DFT results

Ba2YPdO6 in Fm-3m, neutral Pd vacancy, 40-atom cell by r2SCAN+SOC => DOS near EF (about ±0.4 eV) 0.917 states/eV per atom
orthorhombic NbMo11Al4 in No. 38, substitutional Cd impurity at the Al site (next to 11 Mo and 1 Nb), 1 in every 8 substituted by r2SCAN => unit cell dimension a 4.982 Å, cell parameter along the b axis 9.959 Å, c-axis length 9.958 Å, doped-site bond distance d_avg, averaged over the 12 nearest neighbours 2.824 Å, relative change in volume per atom 0.954 %
hexagonal V2WMoS8 in No. 187, neutral W self-interstitial, 36-atom supercell by optPBE-vdW => DOS near EF (about ±0.4 eV) 0.329 states/eV per atom, spin polarization ratio near the Fermi energy -10.30 %, total spin moment ms of the cell 2.251 μ_B, maximum local spin moment 0.703 μ_B
monoclinic Mg2Zn4S3Se3 in No. 6, substitutional Cl impurity at the Se site (site 3 of 3), 1 in every 6 substituted by HSE06 => calculated largest gap near EF 2.628 eV, calculated energy gap between occupied and unoccupied states 0.000 eV
orthorhombic GaAlNP in No. 31, substitutional Mn impurity at the Al site, 25% Mn doping by PBEsol (remark: doubtful: the moment doesn't fit the electron count, so bands are partly filled on this k-mesh) => total spin moment ms of the cell 2.563 μ_B, maximum local spin moment 2.166 μ_B
cubic MgPt3 in No. 221, neutral Mg vacancy, 32-atom cell, Pt-rich growth conditions by HSE06 (remark: doubtful: it includes the strain energy of another functional's geometry) => formation energy 0.9 eV
AuGa in Pnma, (100) surface, 6.1 Å film by PBEsol+D3 (remark: doubtful: it includes the strain energy of another functional's geometry) => surface energy per unit area 1.5 J/m²
orthorhombic Hf2TiN2O3 in No. 38, neutral Hf vacancy (site 2 of 3), 48 atoms per supercell, pure elements as reference by r2SCAN (remark: doubtful: it includes the strain energy of another functional's geometry) => formation energy 14.3 eV
hexagonal La2GaAl2Ge in No. 187, (11-20) face, slab thickness = 4.3 Å by HSE06 => DOS near EF (about ±0.2 eV) 0.673 states/eV per atom
double perovskite Y2CoMnO6, (010) face, slab thickness = 5.6 Å by HSE12s (remark: doubtful: this k-mesh is coarse for a metal) => VBM depth below vacuum 7.0 eV
V2W, (10-10) film, about 11 Å thick ({211} on the underlying cubic axes), with Nb for the outermost V by HSE06 => DOS near EF (about ±0.2 eV) 0.806 states/eV per atom
triclinic InGaB2As4 in No. 1, (010) face, slab thickness = 5.5 Å by HISS (remark: doubtful: it includes the strain energy of another functional's geometry) => surface energy per unit area 0.8 J/m²
trigonal ScZr3Zn8 in No. 156, neutral Zr vacancy (next to 1 Sc, 12 Zn and 3 Zr), 36 atoms per supercell, pure elements as reference by PBEsol => formation energy 1.8 eV
triclinic MgPd3P in No. 2, neutral P-on-Pd antisite defect (site 1 of 3), 30-atom supercell by HSE06 => DOS near EF (about ±0.4 eV) 0.307 states/eV per atom
tetragonal Ba3SrCa2 in No. 123 by WC (remark: without LO-TO splitting) => ω_max(Γ) 133 cm⁻¹
monoclinic YCuW2O8 in No. 13 by M06-SX => calculated largest gap near EF 2.669 eV, calculated energy gap between occupied and unoccupied states 2.669 eV
monoclinic wolframite ScNbO4, (110) face, slab thickness = 11.0 Å by GAM => electron affinity 3.4 eV
monoclinic CaPS3 in No. 12 by LDA (remark: without LO-TO splitting) => ω_max(Γ) 564 cm⁻¹
hexagonal Pd5Zn in No. 189 by PBEsol => C33 281.1 GPa, C44 43.30 GPa, Poisson's ratio (Voigt–Reuss–Hill average) 0.374, longitudinal sound speed in the polycrystalline material 4.744 km/s, isotropic aggregate VS 2.125 km/s, Debye temperature (elastic) 293.5 K
orthorhombic MgNi2O5 in No. 20 by HLE16 => maximum local spin moment 0.916 μ_B
monoclinic AgH3NBr in No. 11, (010) face, slab thickness = 8.9 Å by HISS => calculated band gap Eg 4.3 eV
monoclinic BaH2Cu3V2O10 in No. 12, substitutional P impurity at the O site (site 1 of 4), 1 in every 20 substituted by r2SCAN0 (remark: not the ground state; doubtful) => calculated largest gap near EF 2.373 eV, calculated energy gap between occupied and unoccupied states 2.373 eV, total spin moment ms of the cell 3 μ_B, maximum local spin moment 0.802 μ_B
orthorhombic CoNiSnSb in No. 51 by SevenNet-0 (machine-learned potential) => VRH shear modulus G 36.23 GPa, Young's modulus E in the Hill approximation 99.00 GPa, maximum zone-centre vibrational frequency of the computational cell 209.6 cm⁻¹, Poisson's ratio (Voigt–Reuss–Hill average) 0.366, longitudinal sound speed in the polycrystalline material 4.468 km/s, isotropic aggregate VS 2.053 km/s
hexagonal Sc3FeIn3Ge2 in No. 189, (10-10) face, slab thickness = 12.2 Å by LDA => workfunction 3.7 eV